DFT results

| Compound | Space group | Case | Functional | Remark | Result |
|---|---|---|---|---|---|
| SnTi₂ZrSe₈ | C2/m | neutral Se vacancy defect (Vac_Se) (next to 1 Sn, 1 Ti and 1 Zr), 36-atom cell | HSE06+D3(BJ) | - | electronic density of states near the Fermi level (within about 0.4 eV) 0.062 states/eV per atom |
| Al₄Cu₃ | R3̄m | (112̄0) surface plane, 4.2 Å film | HSE06 | doubtful: it includes the strain energy of another functional's geometry | surface energy σ 1.25 J/m² |